With r2SCAN+rVV10, we obtain for C16H12N2O (space group P-1) an electron effective mass mn* (density of states) of 2.9 mₑ, a Nc at 300 K of 1.2e+20 cm⁻³, a ΔE to next CB of 0.04 eV, a valence-band hole effective mass of 13 mₑ, a mh* (DOS) of 7.7 mₑ and a Nv at 300 K of 5.4e+20 cm⁻³. With r2SCAN+U, we obtain for Ra2LuMoO6 (space group Immm, #71) an electron effective mass mn* (density of states) of 1.3 mₑ, a Nc at 300 K of 3.6e+19 cm⁻³, a splitting between the lowest CB and the next like-spin CB of 0.44 eV, a valence-band hole effective mass of 3.8 mₑ, a mh* (DOS) of 4.8 mₑ and a Nv at 300 K of 2.6e+20 cm⁻³. Calculations on Cu2S (space group P43212) with DFT (r2SCAN) yield an electron effective mass mn* (density of states) of 0.29 mₑ, a Nc at 300 K of 3.9e+18 cm⁻³, a ΔE to next CB of 0.21 eV, a valence-band hole effective mass of 1.8 mₑ, a mh* (DOS) of 3.9 mₑ and a Nv at 300 K of 1.9e+20 cm⁻³. Experiment gives Cu2S (γ) a hole mass of 0.58 m_e (single crystal, 300 K, thermoelectric power). With DFT (r2SCAN), we obtain for Pb4CmF11 (space group R3m, #160) an electron effective mass mn* (density of states) of 13 mₑ, a Nc at 300 K of 1.2e+21 cm⁻³, a splitting between the lowest CB and the next like-spin CB of 0.00 eV, an energy separation to the opposite-spin conduction band minimum of 0.04 eV, a valence-band hole effective mass of 17 mₑ and a mh* (DOS) of 7.5 mₑ.